Calculated properties

reaction Al(CH3CH(CH2)CH3)I2* → Al(CH3CH(CH2)CH3)I* + I* on Al/Cu-terminated θ-CuAl2(101) by rev-vdW-DF2 => d(Al–I) at the transition state for the bond being cleaved 3.18 Å, modulus of the imaginary harmonic frequency of the transition structure on a rigid slab 33 cm⁻¹, q_ads(TS), net Bader charge -0.22 e, E_ZPE(TS) − E_ZPE(IS) 0.00 eV
AlH3I* dissociating to AlH3* + I* on Al/Cu-terminated η2-CuAl(001) (b < c < a) by rev-vdW-DF2 => d(Al–I) at the transition state for the bond being cleaved 3.85 Å, modulus of the imaginary harmonic frequency of the transition structure on a rigid slab 3 cm⁻¹, q_ads(TS), net Bader charge -1.12 e, E_ZPE(TS) − E_ZPE(IS) -0.04 eV